reaction of Si(NHSiH₃)F₂-NHSiH₃ (Si3N4 cluster model) with two HF in water to break the Si–N bond, associative mechanism, 3 additional explicit waters, preformed etchant complex at 1 mol/L / r²SCAN-D4/SMD//B3LYP-D4 (remark: this method missed its lab check) / Gibbs energy of the fifth transition state relative to the separated reactants (2 H transfers, 25 °C): -49.5 kJ/mol / Gibbs energy of the fifth intermediate relative to the separated reactants (adduct, 25 °C): -64.4 kJ/mol / Gibbs energy of the sixth transition state relative to the separated reactants (Si-N breaks, 25 °C): -21.7 kJ/mol / Gibbs energy of the product complex relative to the separated reactants (25 °C): -89.1 kJ/mol